First-principles data

A Si atom (bonded to 1 O at 1.72 Å and 2 Si at 2.40 Å; 0.0 Å from the defect's centre; 0.2 Å into the Si from the Si/SiO2 interface at the channel's upper face) at a Si dangling bond (backed by two Si and one O) (charge -1; 0.2 Å into the Si from the Si/SiO2 interface at the channel's upper face) in a stack of HfO2/SiO2 on Si(001) (model 2) was studied in HSE06 ΔSCF (remark: atoms' shifts narrowly missed their lab check; one small model of the interface; the frozen core made Si's shifts 12% too large in test molecules), where its Si 2p binding energy minus its mean over interior atoms of the silicon without the defect equals -0.54 eV.
Within r²SCAN with semicore states, an In atom (bonded to 6 O at 2.17 to 2.24 Å) in amorphous In-Ga oxide (In:Ga = 1:1) (defect-free, quenched sample 3) (remark: such values missed their lab check, which had only other elements; a learned potential made the glass; the sign means little, as η is near 1) is found to have a ¹¹⁵In quadrupole coupling C_Q (eQV_zz/h) of -164 MHz.
An O atom (bonded to 1 Ga and 3 Zn; to 1 Ga and 2 Zn without the defect; 3.75 Å from the defect) at an O vacancy (charge +2; the missing O was bonded to 1 In, 1 Ga and 1 Zn; nearest metals Zn at 2.2 Å, Ga at 2.5 Å, In at 2.7 Å, Ga at 3.2 Å and In at 3.4 Å) in a-InGaZnO4 (cooling rate 3 K/ps) was studied in DFT (r2SCAN) (remark: not checked against measurements; a learned potential made the glass; without the cell's charged background, about 0.2 eV higher per unit of positive charge; with the core hole its sign may differ), where its initial-state ΔBE(O 1s) vs. the O mean in the defect-free film equals 0.02 eV and its defect-induced initial-state shift in the O 1s binding energy of the same atom equals 0.18 eV.
Within rev-vdW-DF2, the reaction Al(CH3)3* + TiI4* → Al(CH3)3I* + TiI3* on Al-terminated Al3Ti(110) (remark: this method missed its lab check; close to its periodic image, so may depend on the cell's size; the path may rise further; a much lower path may exist; only an estimate, as no saddle converged) is found to have a transition-state energy relative to the separately adsorbed reactants of 1.88 eV.
MoO2Cl2 adsorbed on a full inhibitor layer of aniline (bound by aniline + OH* → C6H6N* + H2O; 2.7 per nm²) on native oxide of molybdenum, modeled as amorphous MoO3 with 4.1 OH per nm² (1.46 nm² supercell) was studied in rev-vdW-DF2//r²SCAN+rVV10 (remark: not checked against measurements; one patch of a glass that a learned potential made), where its molecular adsorption energy (negative if bound) equals -0.67 eV.
The band of the bend of OH bonded to three La (mixed with the bend of OH bonded to two La; the 5th highest in wavenumber of 6 such; 6 modes per cell) on hydroxylated (0001) face of La2O3 in the hexagonal phase with an areal density of 10.0 OH per nm² (cell area 1.2 nm²) was studied in DFT (PBEsol) (remark: such values missed their lab check in r2SCAN+rVV10; one of several forms of this termination), where its intensity-weighted centroid of the harmonic frequencies equals 535 cm⁻¹.
Within harmonic transition-state theory on optB88-vdW//rev-vdW-DF2, the reaction Rh(acac)(CO)2* → Rh(CH3C(O)CHC(CH2)O)(CO)2* + H* on Rh(111) precovered with 5.1 H per nm² (1.57 nm² cell, acac: acetylacetonate) (remark: the same calculation in rev-vdW-DF2 missed its lab check on clean surfaces' barriers; may be too fast, as any rise to the separated fragments isn't counted) is found to have a log10 k_fwd (s⁻¹) at 200 °C of 8.6, a log10 k_fwd (s⁻¹) at 300 °C of 9.2, a log10 k_fwd (s⁻¹) at 400 °C of 9.7 and a log10 γ (reaction probability per gas-phase collision with the surface, no blocking by the layer, 300 °C) of 0.0.
Within HSE06-D3(BJ)//r²SCAN+rVV10, the ligand transfer F* + Al(CH3)3 → CH3* + AlF(CH3)2, which hands CH3 to a top Al atom (originally bonded to 2 O and 2 F) on fluorinated α-Al2O3(0001) with 10.2 F/nm² (1.37 nm² surface cell) (remark: r2SCAN+rVV10 missed its lab check on barriers; a higher saddle may lie on the way; the saddle may be that of another motion; the starting site has a lower form) is found to have an E_a from the adsorbed state of 0.19 eV, a transition-state energy vs. reactants at infinite separation of -1.30 eV, a reverse activation barrier relative to the adsorbed products of 0.31 eV and a largest cumulative energy rise from any state to a later one on the reaction and desorption pathway of 1.13 eV.
An O atom (bonded to 1 Ga and 2 Zn at 1.79 to 1.94 Å) (the lower in coupling of 2 such) in amorphous multicomponent oxide with In, Ga and Zn cations in a mole ratio of 3:1:1 (non-defective cell, melt-quench realization 4) was studied in HSE06 on r²SCAN geometries (remark: such values missed their lab check; a learned potential made the glass), where its nuclear quadrupole coupling constant C_Q of ¹⁷O equals 4.66 MHz.
Within r²SCAN+rVV10, rutile TiO2 with 3 Ti replaced by Te in a supercell of 8 formula units (one special quasirandom structure, relaxed to zero stress, C2, a ≤ b in the ideal rutile setting) (remark: this method missed its lab check; the cell is polar, so this may be a frozen ferroelectric's response; undoped rutile TiO2 comes out much too soft) is found to have an ω_soft (E ∥ a) of 72 cm⁻¹, a soft-mode wavenumber along b of 72 cm⁻¹, a soft TO mode frequency for E ∥ c of 158 cm⁻¹, a relative contribution of the soft mode to the lattice dielectric constant along a of 0.24, a soft-mode dielectric strength normalised to the sum over all polar phonons (E ∥ b) of 0.24 and a fraction of the c-axis ionic permittivity due to the soft mode of 0.32.
Within PBE0-D3(BJ)/SMD//B3LYP-D4, the aqueous cleavage of the Ge-Si bond of GeH2(SiH3)-SiH3 (a cluster model of SiGe) by F⁻ (3 further explicit waters, etchant at 1 mol/L, direct path with no adduct) (remark: this method missed its lab check; ωB97M-V's barriers for Ge and SiGe are far above those from measured etch rates) is found to have a free energy of activation ΔG_act (25 °C, max. rise from reactants or any prior minimum) of 174.1 kJ/mol and a log10 of the Eyring rate constant per bond (s⁻¹) at 25 °C and 1 M etchant of -17.7.
A Si atom (in a molecule with no bond to the surface; bonded to N and 3 C) of intact adsorbed SiMe3(NMe2) on OH-terminated α-cristobalite SiO2(101) bearing 4.9 single Si–OH groups per square nanometer (areal coverage of 0.61 per square nanometer) was studied in HSE06 ΔSCF on r²SCAN+rVV10 geometries (remark: its lab check passed, but had no case like this), where its Si 2p3/2 XPS binding energy referred to the vacuum level of the surface before adsorption and calibrated to a single measured peak equals 106.14 eV and its E_B(Si 2p3/2) − E_B(substrate Si 2p3/2) equals -2.55 eV.
O on F's site next to interstitial H in CaF2 (space group Fm-3m) (charge 0, C3v symmetry) was studied in HSE06 at r²SCAN's lattice, where its hydrogen–oxygen bond distance in the defect center equals 0.958 Å and its H···F distance from the defect H atom to the nearest acceptor it points toward equals 2.308 Å.
Within transition-state theory on r²SCAN+rVV10, the reaction [C5H7O2]* + Ru(EtCp)(dmpd) → dmpd* + [C5H7O2]Ru(EtCp) (Ru(EtCp)(dmpd) = (2,4-dimethylpentadienyl)(ethylcyclopentadienyl)ruthenium) at a full inhibitor layer of acetylacetone (enol) (bound by Hacac + NH2* → C5H7O2* + NH3; 3.4 per nm²), less one molecule per cell, on non-crystalline Si3N4 with 4.3 surface NH2 and 4.3 surface NH per square nanometer (lateral cell area 1.16 nm², under 10 Pa of gas) (remark: not checked against measurements; crowded by its periodic images; from a constrained structure, not a true saddle; its edge-sharing tetrahedra may be unusually reactive; one patch of a glass that a learned potential made; the slab has a lower form; with estimated vibrations) is found to have a log10 of the first-order pre-exponential factor for reaction of the adsorbed species in s⁻¹ at 250 °C of 14.3 and a log k (base 10, k in s⁻¹) for the surface reaction from the adsorbed state at 250 °C of -54.7.
Within ωB97M-V/C-PCM//B3LYP-D4, the aqueous cleavage of the Sb-O bond of Sb(OH)2-OSb(OH)2 (a cluster model of the native oxide of a III-V compound of Sb) by HF with H3O⁺ (3 further explicit waters, etchant at 1 mol/L, its parts already together, associative path) (remark: this method missed its lab check; in ωB97M-V/SMD it lies below a neighboring minimum, so is no barrier from that side) is found to have a G_rel of the 2nd TS (H transfer, 25 °C, reference: reactants at infinite separation) of 7.5 kJ/mol.
a free-standing (100) film of 5 cation layers cut from rutile (P42/mnm) GeO2 (bare) was studied in r²SCAN on r²SCAN+rVV10 geometries (remark: not checked against measurements), where its surface energy γ (mean of both faces) equals 1.19 J m-2, its ΔE vs. bulk rutile (P42/mnm) equals 377.3 meV per cation and its abs(E_vac(top face) − E_vac(bottom face)) equals 0.00 eV.